Task: estimate the HSE result for an O vacancy with one H 2.3 Å away (charge 0; as H on metal; the missing O was bonded to 3 In and 1 Zn; the metals nearest to the vacant site are In at 1.9 Å, In at 2.0 Å, In at 2.7 Å, Zn at 2.7 Å and In at 3.4 Å) in a-InGaZnO (In:Ga:Zn = 5:1:3) (remark: not checked against measurements; a learned potential made the glass; the structure isn't a minimum in HSE06).
Answer: energy above the average of the two neighbouring charge states (positive values indicate a form that is never stable) 1.44 eV

Task: estimate the HSE result for an O vacancy with one H 2.1 Å away (charge 0; as H on metal; the missing O was bonded to 2 In and 1 Zn; the metals nearest to the vacant site are In at 2.1 Å, In at 2.1 Å, Zn at 2.4 Å, Zn at 3.6 Å and Zn at 3.6 Å) in low-density non-crystalline InGaZnO4 (mass density 5.53 g/cm³) (remark: not checked against measurements; a learned potential made the glass; the structure isn't a minimum in HSE06; it may ionize in a larger cell).
Answer: energy above the average of the two neighbouring charge states (positive values indicate a form that is never stable) 1.26 eV